## YLuTa2O8 in C2, Nb_Ta defect (site 1 of 2), substitution level 1/4
GGA-PBEsol results
substitution energy: 0.40 eV

## ordered Sn0.25Si0.25Ge0.5 in R3m, Al_Si defect, substitution level 1/7
optB86b-vdW results
remark: doubtful: it includes the strain energy of another functional's geometry
substitution energy: -0.34 eV

## ZrCuSi2 in P4/nmm, Ga_Si defect (4-fold site), substitution level 1/16
SevenNet-0 (machine-learned potential) results
substitution energy: 0.48 eV

## LiSbTe2 in P-42_1m, Br_Te defect, substitution level 1/16
PET-OMat-S (machine-learned potential) results
substitution energy: -1.03 eV

## fcc Pt, Cu_Pt defect, substitution level 1/27
LDA results
remark: doubtful: it includes the strain energy of another functional's geometry
substitution energy: -0.41 eV

## NaAg2 in Fd-3m, W_Na defect, substitution level 1/8
PET-OMAD-S (machine-learned potential) results
substitution energy: 5.62 eV

## LaZnPO in P4/nmm, Al_Zn defect, at a (001) biaxial strain of -2.4% (ordered structure's axes), site fraction 1/8
GGA-PBE results
substitution energy: 0.35 eV

## ordered CdSe0.5Te0.5 in P-4m2, I_Se defect, substitution level 1/8
GGA-PBE results
substitution energy: 0.63 eV

## In2GaPAs2 in P3m1, Mg_In defect (next to 3 As and 1 P), substitution level 1/8
GGA-PBE results
substitution energy: -0.04 eV

## RuAl2 in Fddd, Zn substituting for Al, 1 in 16
WC results
remark: doubtful: it includes the strain energy of another functional's geometry
substitution energy: 1.14 eV

## ordered AlTe0.25Se0.5S0.25 in P3m1, Si_Al defect (site 4 of 4), at a (0001) biaxial strain of +0.75% (ordered structure's axes), site fraction 1/16
MACE-MPA-0+D3(BJ) (machine-learned potential) results
substitution energy: 0.96 eV

## Be4ReGa in F-43m, Al_Ga defect, substitution level 1/4
GGA-PBE results
remark: doubtful: it includes the strain energy of another functional's geometry
substitution energy: -0.92 eV

## β-AlNi, Ge_Al defect, substitution level 1/16
r²SCAN results
substitution energy: 1.16 eV

## Cs2PtH6 in Fm-3m, Fe substituting for Pt, 1 in 4
GGA-PBE results
remark: doubtful: it includes the strain energy of another functional's geometry
substitution energy: 3.41 eV

## In2GaAlSb4 in Pmm2, Ge substituting for Ga, 1 in 4
rSCAN results
remark: doubtful: it includes the strain energy of another functional's geometry
substitution energy: 1.18 eV

## Ga4ScAlN6 in Cm, C_N defect (site 2 of 6), substitution level 1/18
r2SCAN+D3(BJ) results
substitution energy: 4.41 eV

## HfO2 in P4_2/nmc, N_O defect, substitution level 1/16
GGA-PBEsol results
substitution energy: 5.59 eV

## Sn3N4 in P31c, S substituting for N (site 4 of 4), 1 in 16
SevenNet-0+D3(BJ) (machine-learned potential) results
substitution energy: -0.94 eV

## AgSbSeTe in P3m1, I_Se defect, -2% biaxial strain in the (0001) plane, 1/9 doping
PET-OMat-S (machine-learned potential) results
substitution energy: 0.15 eV

## In2GaP3 in P3m1, Cd_In defect (site 2 of 2), substitution level 1/8
r²SCAN results
substitution energy: 1.14 eV

## ordered Rb0.5Na0.5HO in Pm, Ag_Na defect, substitution level 1/6
GGA-PBE results
substitution energy: 2.22 eV

## Ti2HfCN2 in Imm2, Sn substituting for Ti (site 1 of 2), 1 in 10
optB88-vdW results
remark: doubtful: it includes the strain energy of another functional's geometry
substitution energy: 6.92 eV

## CuAlSe2 in Amm2, Si_Al defect, substitution level 1/9
PBE+rVV10L results
remark: doubtful: it includes the strain energy of another functional's geometry
substitution energy: 1.35 eV

## rutile-type OsO2, P_O defect, substitution level 1/16
GGA-PBEsol results
substitution energy: 3.32 eV

## ordered AlP0.5Sb0.5 in P-4m2, Si_Sb defect, substitution level 1/8
rVV10 results
substitution energy: 0.86 eV

## Sr4Sn2BiSbP4 in Fmm2, Ca_Sr defect (next to 5 P and 1 Sn), substitution level 1/8
r²SCAN results
substitution energy: 0.18 eV

## Ga3Al2As4Sb in Cm, Ge substituting for Ga (site 3 of 3), 1 in 9
GGA-PBE results
remark: doubtful: it includes the strain energy of another functional's geometry
substitution energy: 1.07 eV

## Pt2Si in I4/mmm, Ge_Si defect, substitution level 1/8
MACE-MPA-0 (machine-learned potential) results
remark: doubtful
substitution energy: 1.02 eV

## Hg2ZnTe3 in C2, Ag substituting for Hg, 1 in 8
PET-MAD-S 1.6+D3(BJ) (machine-learned potential) results
substitution energy: 0.39 eV

## TaSiC2 in P3m1, P_C defect (site 4 of 6), substitution level 1/18
GGA-PBE results
substitution energy: -0.37 eV

## Cd2Al5 in I4/mmm, Li substituting for Cd, 1 in 10
revPBE+D3(BJ) results
remark: doubtful: it includes the strain energy of another functional's geometry
substitution energy: -1.03 eV

## MgSnSb2 in R3m, Bi_Sn defect, substitution level 1/7
WC results
remark: doubtful: it includes the strain energy of another functional's geometry
substitution energy: 0.52 eV